Crystal; Space group; Case; Method; Remark; Surface energy [J m⁻²]; lab value
dhcp cobalt metal(0001) slab; -; 6.0 Å thin film; AM05; doubtful: it includes the strain energy of another functional's geometry; 2.89; Co (phase not stated): mean surface energy = 1.95 J/m² (at melting point)
trigonal ordered Ga₀.₅Al₀.₅P₀.₅Sb₀.₅(112̄0) slab; P3m1, no. 156; 12.3 Å thin film; PET-MAD-S 1.6 (machine-learned potential); -; 0.44; -
fcc elemental rhodium(001) slab; -; 23.0 Å thin film; MEAM (force field); -; 2.91; -
cubic MgLaHg₂(110) slab; Fm3̄m, no. 225; 7.9 Å thin film; PET-MAD-S 1.6 (machine-learned potential); -; 0.76; -